Ca4Bi2O9 (P-3c1), start: HSE06 by G₀W₀@HSE06 (with r2SCAN's spin-orbit coupling added) → minimum direct G0W0 band gap with spin-orbit coupling (HSE06 starting point) 4.20 eV, minimum direct gap minus fundamental gap (G0W0 on HSE06, with spin-orbit coupling) 0.07 eV